Computed values

cubic AlV2O4, started as Imma / LDA (remark: not the ground state; doubtful: the cell's symmetry or starting geometry may have kept it from a lower structure) / formation energy: -2.7 eV per atom
ZrTaC2 [R-3m] / PBEsol / formation energy: -0.9 eV per atom
Mg3Zn4O7 [R3m], R3m order with 29% unlike pairs / LAK (remark: doubtful: it includes the strain energy of another functional's geometry) / formation energy: -2.3 eV per atom
intermetallic Pd3Cd3Bi2 [Pm, monoclinic] / PBEsol / formation energy: -0.2 eV per atom